When the lanthanum iron aluminum oxide La₂FeAlO₆ (P4/mmm) is calculated with DFT-LDA, the calculated density is 7.244 g cm⁻³, the average nearest-neighbor distance is 2.019 Å, the a-axis length is 5.304 Å, the cell length c is 3.721 Å and the average nearest-neighbor distance at the 6-coordinate Fe site is 1.877 Å.

We ran DFT (PBE) on fcc Au and found that its calculated density is 17.98 g cm⁻³, its average nearest-neighbor distance is 2.952 Å, its a-axis length is 4.175 Å and its average nearest-neighbor distance at the 12-coordinate Au site is 2.952 Å. Experimentally, it has a density of 19.32 g/cm³ (fcc, 273 K) and a = 4.079 Å (fcc, 298 K, X-ray diffraction).

We ran GFN1-xTB (tight binding) on Ni₂Co₂GeSi₃ (Pm) (-1.5% biaxial strain parallel to (001)) and found that its volume is 12.8 A^3/atom.

When Pb2ZrTiO6 (P4mm) is calculated with SevenNet-l3i5+D3(BJ) (machine-learned potential), the volume is 13.8 A^3/atom.

We ran DFT (r2SCAN) on ordered ReS₀.₅Se₁.₅ (P3m1) and found that its N(E) within ~0.2 eV of E_F is 0.706 states/eV per atom.

We ran DFT (PBEsol) on ZnMgSeTe (Pmm2) and found that its a-axis length is 4.210 Å, its unit-cell edge length b is 4.276 Å, its cell length c is 6.050 Å, its calculated density is 4.517 g cm⁻³, its average nearest-neighbor distance is 2.545 Å and its minimum first-shell coordination distance d_min of Se is 2.497 Å.

We ran DFT (PBE) on the barium strontium ruthenium oxide BaSrRu₂O₆ (Amm2) and found that its magnetic moment per atom is 0.10 μB/atom.

We ran DFT (PBEsol) on TaNb7C8 (P2/m) (on the lattice of TaNb7N8) and found that its average nearest-neighbor distance is 2.185 Å and its average nearest-neighbor distance at the 6-coordinate C site is 2.190 Å.

We ran DFT (PBEsol) on the manganese nickel copper antimonide Mn₂NiCuSb₂ (R3m) (+1.6% axial strain along [0001] at fixed cross-section) and found that its N(E) within ~0.2 eV of E_F is 0.382 states/eV per atom, its spin polarization ratio near the Fermi energy is -1.58 %, its highest spin moment of any atom is 3.879 μB, its energy difference ΔE with respect to the unstrained lattice is 2.073 meV atom⁻¹ and its stress along the uniaxial loading direction (positive for tension) is 2.608 GPa.

When ordered Sn₀.₅Ge₀.₂₅Si₀.₂₅ (P4̄m2) (+1% axial strain along [110] at fixed cross-section) is calculated with DFT (r2SCAN), the energy difference ΔE with respect to the unstrained lattice is 0.730 meV atom⁻¹ and the stress along the uniaxial loading direction (positive for tension) is 0.965 GPa.

We ran DFT (PBEsol) on ordered Hf₀.₇₅Zr₀.₂₅Se₂ (P4̄2m) and found that its effective mass of electrons is 0.34 m_e.

We ran PET-MAD-S 1.6 (machine-learned potential) on Pd₂Te₂SeS (Pm) and found that its volume is 22.0 A^3/atom.

We ran revPBE+D3(BJ) on ordered AlP₀.₅As₀.₅ (R3m) and found that its hole conductivity effective mass (directional harmonic mean) is 0.323 m_e.

We ran HSE06+D3(BJ) on the lead cadmium selenide PbCd₅Se₆ (P3m1) and found that its calculated band gap E_g is 1.56 eV.

We ran RPBE on TiSiO4 (Cmmm) and found that its hole conductivity effective mass (directional harmonic mean) is 2.016 m_e.

When Ag2Cu2PF (P4mm) (at 20 GPa) is calculated with DFT-LDA, the a-axis length is 3.569 Å, the cell length c is 5.617 Å, the calculated density is 9.117 g cm⁻³, the average nearest-neighbor distance is 2.254 Å, the minimum first-shell coordination distance d_min of F is 2.228 Å and the maximum first-shell bond length around fluorine is 2.303 Å.